First-principles data

barium titanium oxide (#15) | HISS | calculated band gap: 6.67 eV [experiment: BaTiO3 (perovskite, P4mm): band gap = 3.3 eV (approximate)]
BaZn2InSn, (100) film, about 9 Å thick (on the ordered crystal's own axes) | hybrid DFT (HSE06) | work function: 3.54 eV
TiMo₂Si₅Ge (#5) | DFT-PBEsol | volume: 13.7 Å³ per atom
hexagonal BaBr2 (P-62m), (10-10) surface, 7.3 Å film | DFT-PBEsol | electron affinity: 2.59 eV
thallium(III) oxychloride, Br_Cl in a sheet, 1/8 substitution | hybrid DFT (HSE06) (remark: doubtful) | electron affinity: 6.06 eV
Ta3TiCu3 (P-6m2) | EAM (force field) | volume: 15.3 Å³ per atom
CsCdAs (#129) | DFT-PBEsol | elastic constant C33: 23.83 GPa | elastic constant C44: 9.97 GPa | Poisson's ratio (Hill average): 0.224 | longitudinal speed of sound in a polycrystal: 2.609 km/s | transverse speed of sound in a polycrystal: 1.557 km/s | elastic Debye temperature: 164.1 K
L12 MnNi3 (Pm-3m) | mBEEF | density of states within about 0.4 eV of the Fermi level: 0.598 states/eV per atom | spin polarisation near the Fermi level: -17.71 % | largest spin moment on one atom: 3.622 μB [experiment: ordered moment = 3.18 μB (Cu3Au type, ordered, for Mn, 298 K, neutron diffraction)]
(001)-oriented CoTi₂S₄ surface (#12), thickness t = 10.2 Å | DFT (r2SCAN) | surface energy: 1.68 J/m²
CoNiCu₂ (#160) | hybrid DFT (HSE06) | density of states within about 0.2 eV of the Fermi level: 0.325 states/eV per atom | spin polarisation near the Fermi level: -31.96 % | largest spin moment on one atom: 2.129 μB
PtGeS₂Se (#12), neutral V_S (2-fold site), 30-atom supercell, elemental reference states | DFT (LDA) (remark: doubtful: it includes the strain energy of another functional's geometry) | formation energy: 2.06 eV
antifluorite Li2S (Fm-3m), Zn substituting for Li, 1 in 32 | LAK (remark: doubtful: the moment doesn't fit the electron count, so bands are partly filled on this k-mesh) | net spin moment of the cell: 0.778 μB | largest spin moment on one atom: 0.128 μB
Co5Pt2Pd (R3m) | EAM (force field) | bulk modulus: 195 GPa
α-vanadia (#59), Rh_V, 1/8 substitution | hybrid DFT (HSE06) | calculated widest gap near the Fermi level: 2.842 eV | calculated gap between filled and empty levels: 2.842 eV | net spin moment of the cell: 2 μB | largest spin moment on one atom: 0.930 μB [experiment: V2O5 (Pmmn): band gap = 2.17 eV (n-type, bulk oxide)]
Sc10Sn3Sb3 (P-62m) | DFT-PBEsol | density of states within about 0.4 eV of the Fermi level: 0.828 states/eV per atom
MgLaCu (P-62m), (10-10) surface, 13.2 Å film | DFT (LDA) | density of states within about 0.2 eV of the Fermi level: 1.087 states/eV per atom
Fe₄OF₇ (#44) | hybrid DFT (HSE06) | calculated widest gap near the Fermi level: 1.036 eV | calculated gap between filled and empty levels: 1.036 eV | largest spin moment on one atom: 3.826 μB
La2Pd5Zn2 (P4/mmm), neutral La vacancy (16-fold site), 36-atom cell, from the pure elements | SOGGA (remark: doubtful: it includes the strain energy of another functional's geometry) | formation energy: 4.10 eV
MgZnSeTe (R3m), neutral Zn vacancy, 28-atom cell | PBEsol0 (remark: doubtful) | net spin moment of the cell: 2 μB
yttrium(III) bromide (#148), 2D sheet, 4-layer slab | r2SCAN+D3(BJ) | mean electron effective mass: 1.23 electron masses
(100)-oriented SrRhPdP₂ surface (#119), thickness t = 8.3 Å | DFT (r2SCAN) | density of states within about 0.2 eV of the Fermi level: 0.452 states/eV per atom
ZrPdIn₂ (#123) | rev-vdW-DF2 | density of states within about 0.4 eV of the Fermi level: 0.471 states/eV per atom
Gd2S3-type Sc2O3 (Pnma), (100) surface, 8.4 Å film | DFT-PBEsol | electron affinity: 3.74 eV
Sr₂Rh₃Sn (#166), Bi_Sn, 1/4 substitution | r2SCAN+SOC | density of states within about 0.4 eV of the Fermi level: 0.596 states/eV per atom
Zr2Sn2S5Se3 (P3m1), As substituting for S (site 4 of 5), 1 in 20 | r2SCAN+D3(BJ) | net spin moment of the cell: 1 μB | largest spin moment on one atom: 0.385 μB
Fe₄Pt₅Pd (#123) | DFT-PBEsol | formation energy: -0.19 eV per atom
NiAs-type MgSe (P63/mmc), (11-20) surface, 11.5 Å film | hybrid DFT (HSE06) | calculated band gap: 3.09 eV [experiment: bulk MgSe (zincblende, F-43m): band gap = 4.0 eV]
CsLuTe₂ (#166) | EV93 | hole mass (harmonic mean over directions): 0.370 m_e
M-carbon (C) (C2/m), neutral C vacancy (site 4 of 4), 32-atom cell, from the pure elements | PBEsol+D3 (remark: doubtful: it includes the strain energy of another functional's geometry) | formation energy: 6.79 eV
BaMgPt2Al (I-4m2), Pd substituting for Pt, 1 in 10 | hybrid DFT (HSE06) | density of states within about 0.4 eV of the Fermi level: 0.390 states/eV per atom
Ru₂PtNiAl₄ (#123) | HSE12 | calculated band gap: 0.00 eV
CaPd₄Al₆ (#187), Ni_Pd (9-fold site), 1/12 substitution | DFT (r2SCAN) | lattice constant a: 7.209 Å | lattice constant c: 4.046 Å | mean distance from the doped site to its 9 nearest neighbours: 2.482 Å | change in volume per atom: -1.290 %